Calculated properties

Task: estimate the r²SCAN result for AlBN2 (P-6m2) (at 4 GPa).
Answer: electron band mass 0.63 m₀

Q: What does GGA-PBE give for Cd2Zn4S3Te3 (Cm) (+1% biaxial strain in the (001) plane)?
A: The electron band mass is 0.09 m₀.

Task: estimate the DFT-LDA result for low-cristobalite GaPO₄ (uniaxial strain ∥ [010]: +1.6%, transverse dimensions constant).
Answer: electron band mass 0.55 m₀

Q: What does GLLB-SC give for YAl₃O₆ (No. 146) (+0.8% axial strain in the [0001] direction)?
A: The electron band mass is 0.46 m₀.

Q: What does DFT-LDA give for YScB₂O₆ (No. 148)?
A: The electron band mass is 1.46 m₀.

Task: estimate the DFT-LDA result for MgZn₅O₆ (No. 8) ((001) plane strained biaxially by -0.8%).
Answer: electron band mass 0.18 m₀

Task: estimate the GGA-PBEsol result for MnAl₂Te₄ (No. 42) ((001) plane strained biaxially by -2.4%) (remark: doubtful: the gap is so narrow that the bands may be inverted).
Answer: electron band mass 0.69 m₀

Q: What does rSCAN give for Pb₂ZrHfO₆ (No. 25) ((001) plane strained biaxially by -1%)?
A: The electron band mass is 0.33 m₀.

Task: estimate the GGA-PBE result for CsNbO3 (P4mm) (remark: doubtful).
Answer: electron band mass 0.50 m₀

Q: What does r²SCAN give for KCaI₃ (No. 127)?
A: The electron band mass is 0.52 m₀.

Q: What does GFN1-xTB (tight binding) give for Ge₅Si (No. 44) ((001) plane strained biaxially by +1%) (remark: doubtful: the gap is so narrow that the bands may be inverted)?
A: The electron band mass is 0.32 m₀.

Task: estimate the GGA-PBEsol result for sarcopside-type Ni₃P₂O₈ (+3% axial strain in the [010] direction) (remark: doubtful).
Answer: electron band mass 3.11 m₀

Q: What does GGA-PBE give for YScGaN3 (P3m1)?
A: The electron band mass is 0.36 m₀.

Task: estimate the GGA-PBE result for ScCu2InO4 (P-3m1) (-2% uniaxial strain along [1-100]).
Answer: electron band mass 0.48 m₀

Task: estimate the rSCAN result for Ba₃WO₆ (No. 148).
Answer: electron band mass 0.99 m₀

Q: What does WC give for an ultrathin sheet of WSSe (uniaxial strain of +4% parallel to the shortest primitive vector)?
A: The electron band mass is 0.29 m₀.

Q: What does GGA-PBEsol give for T-YTaO4 (I41/a)?
A: The electron band mass is 1.78 m₀.

As measured, CdSe (P63mc) at ambient pressure has an electron mass of 0.13 m_e (at Γ).
Task: estimate the DFT-LDA result for wurtzite CdSe (under an applied pressure of 2 GPa).
Answer: electron band mass 0.06 m₀

When SrO (Fm-3m) is measured, the electron mass is 0.77 m_e (polaron, Hall mobility).
Q: What does PBE+D3(BJ) give for SrO (No. 129)?
A: The electron band mass is 0.38 m₀.

Q: What does PBE+D3(BJ)+SOC give for an ultrathin sheet of InS?
A: The electron band mass is 0.25 m₀.

Task: estimate the r²SCAN result for Pb₃HfZr₂O₉ (No. 65) (remark: doubtful).
Answer: electron band mass 0.31 m₀

Q: What does r²SCAN give for CaAl2TiO6 (R32) (remark: doubtful)?
A: The electron band mass is 2.06 m₀.

Q: What does PBE+D3(BJ) give for In₄TeSe₂S (No. 156) (remark: doubtful: the gap is so narrow that the bands may be inverted)?
A: The electron band mass is 0.06 m₀.

Task: estimate the GLLB-SC result for AsB₃O₆ (No. 5) (+1% axial strain in the [001] direction).
Answer: electron band mass 1.39 m₀